MnNi2 (I4/mmm); r2SCAN+rVV10; density: 8.53 g/cm³; cohesive energy: 4.55 eV/atom; states at Fermi level: 0.833 per eV per atom
CsRb2NaBr4 (Pmm2); r2SCAN+rVV10; volume: 38.6 Å³/atom
BiOBr (Pnma); r2SCAN+rVV10; net moment: 0.00 μB/atom
Ca2MnSbO6 (P2_1/c); PBE; computed band gap: 0.00 eV
KCdAs (P4/nmm); r2SCAN+rVV10; net moment: 0.00 μB/atom
BaNi2Ge2O8 (P-1); r2SCAN; density: 5.20 g/cm³; energy above competing phases: 63 meV/atom; cohesive energy: 4.96 eV/atom
Ti3Cu (P4/mmm); PBE; energy of formation: -0.07 eV/atom
MnO (C2/m); r2SCAN; density: 4.76 g/cm³; energy above competing phases: 32 meV/atom; cohesive energy: 4.91 eV/atom; vs experiment: MnO (cubic, Fm-3m): cohesive energy 4.76 eV per atom (atomization enthalpy at 298 K, thermochemical cycle); MnO (manganosite, cubic, Fm-3m): density 5.37 g/cm³